Calculated properties

Calculations on Br4CrLi2 (space group C2/m) (+0.8% biaxial strain in the (010) plane) with PBEsol+DMFT yield a largest lasting moment of a d shell in the paramagnet of 3.992 μB and a largest instantaneous moment of a d shell of 4.047 μB.